| compound | space group | theory | result |
|---|---|---|---|
| C22H24N4O4Zn | P-1 | r2SCAN+rVV10 | per-atom electron population of the occupied C(2p) states 2.7; occupied C 2p band center relative to the valence band maximum -5.34 eV; per-atom electron population of the occupied O(2p) states 4.7; occupied O 2p band center relative to the valence band maximum -3.65 eV |
| Ba6SnGe2 | Immm | r²SCAN | per-atom electron population of the occupied Ba(5p) states 6.0; occupied Ba 5p band center relative to the valence band maximum -14.12 eV; per-atom electron population of the occupied Sn(5s) states 1.8; occupied Sn 5s band center relative to the valence band maximum -6.15 eV; per-atom electron population of the occupied Sn(5p) states 4.3; occupied Sn 5p band center relative to the valence band maximum -0.77 eV |
| CoNi9Rh2 | P4/mmm | r²SCAN | C11 308 GPa; C12 173 GPa; C13 180 GPa; C33 306 GPa; C44 143 GPa; C66 131 GPa |
| ZnVP2O7 | P-1 | r2SCAN+U | V/N 11 Å³ per atom |
| BaLaCoO4 | Cm | r²SCAN | mean Co spin moment together with the spin it induces in its surroundings 2 μ_B |
| YPtCu | P-6m2 | r²SCAN | L* value 78; a* -1; CIELAB b* 1; chroma C* 1 |
| LaMnB4 | Pbam | r²SCAN | modulus of rigidity 137 GPa; elastic modulus 318 GPa; Poisson's coefficient ν 0.16; crystallographic density D_x 5.96 g/cc; K 154 GPa; elastic anisotropy index Aᵁ 0.29 |
| Nb2NiRh | I4/mmm | r²SCAN | Fermi-level density of states 0.79 per eV per atom |
| Cs2KCa2Br7 | I4/mmm | r2SCAN+rVV10 shifted to the HSE06 gap | direct absorption edge (α = 1 μm⁻¹) 5.67 eV; calculated excess of the optical onset over the energy gap 0.26 eV; direct absorption edge (α = 10 μm⁻¹) 6.36 eV; direct optical absorption coefficient α at λ = 589 nm 0.00 per μm; maximum theoretical PV efficiency for a 0.5-micrometer-thick absorber (direct absorption only) 0.0 % |
| ScHfNiSi2 | C2/m | r²SCAN | per-atom electron population of the occupied Si(3p) states 3.1; band center ε_3p − E_F of occupied Si states -3.44 eV |
| Ag3PS3 | R3c | r²SCAN | first-order pressure coefficient of the electronic gap -86.2 meV/GPa; calculated dE_g/d ln V 2.62 eV; calculated direct band gap deformation potential ∂E_g,dir/∂ln V 1.48 eV; K 30.4 GPa |
| BaMgSb2 | I4/mmm | r2SCAN+rVV10 | imaginary part of the dielectric constant due to interband transitions at 0.5 eV 6.1; imaginary part of the dielectric constant due to interband transitions at 0.75 eV 9.7; imaginary part of the dielectric constant due to interband transitions at 1 eV 3.8; imaginary part of the dielectric constant due to interband transitions at 1.25 eV 2.5; imaginary part of the dielectric constant due to interband transitions at 1.5 eV 2.1; imaginary part of the dielectric constant due to interband transitions at 2 eV 2.7 |